MgY3N (Pm-3m), +3% biaxial strain in the (001) plane, other dimensions held / SCAN / strain-induced change in total energy 19.01 meV atom⁻¹ / avg. in-plane stress (+ = tension) 4.241 GPa